Computed values

[HISS] 4H-silicon carbide, vacancy-magnesium pair (VSi–MgSi), on the quasi-cubic site of Si and the quasi-cubic site of Si, net spin 0 μB at charge 0 and 1 μB at charge -1, in a metastable form at charge 0 (remark: the same atoms are lower as another defect; may be a broken-symmetry spin state; such values missed their lab check): vertical photoluminescence energy for electron capture at charge 0 = 2.30 eV, vertical photoionization energy for electron emission from charge state -1 = 3.24 eV, vertical luminescence energy for valence-band hole capture, initial defect charge -1 = 0.44 eV, vertical valence-band-to-defect transition energy, initial charge 0 = 1.38 eV